{"formula": "Al6GaP4As3", "sg": "R3m", "xc": "PBEsol", "average volume per atom [Å³/atom]": 21.5}